Computed values

gaseous SrH, name: strontium monohydride by ωB97X-D3(BJ) -> Hirshfeld charge on Sr 0.36 e, Hirshfeld charge on H -0.36 e, Hirshfeld spin population ρ$_{spin}$(Sr) 0.94, Hirshfeld spin population ρ$_{spin}$(H) 0.06
gaseous SrH2, name: strontium dihydride by ωB97X-D3(BJ) -> Hirshfeld charge on Sr 0.72 e, charge on each hydrogen atom by Hirshfeld partitioning -0.36 e